Simulation summary

At the r2SCAN+rVV10 level, the band of the O-H stretch of weakly hydrogen-bonded OH bonded to Hf and Si (one mode per cell) at the reacting site after the step B-O-H* + HfCl4 → B-O-HfCl3* + HCl (earlier: BCl3 binds at O-H and loses Cl as HCl, then H2O replaces the grafted group's Cl with OH, releasing HCl (twice)) on α-cristobalite SiO₂(101) with a single-silanol density of 4.9 nm⁻² (in-plane cell area of 1.6 nm²) (remark: such values missed their lab check in r2SCAN+rVV10; the product may have lower forms; rough for a hydrogen-bonded group) shows a fundamental frequency in the Morse oscillator model of 3395 cm⁻¹.